Computed values

TASK on r2SCAN geometries gives Si3Ge (space group P-4m2) with 4.17% of the Si atoms replaced by N (1.5×10²¹ cm⁻³) (ordered alloy, periodic array of neutral dopants, site beside 4 Si, at the undoped r2SCAN lattice, site symmetry m, no spin-orbit coupling) (remark: not checked against measurements; another form is close in energy, and other methods may prefer it) a shift on doping of the lowest level into which the valence band edge splits (minority spin) of -0.139 eV, a spectral weight of the lowest level into which the valence band edge splits (minority spin) of 57 %, a shift on doping of the second-lowest level into which the valence band edge splits (minority spin) of -0.022 eV and a spectral weight of the second-lowest level into which the valence band edge splits (minority spin) of 23 %.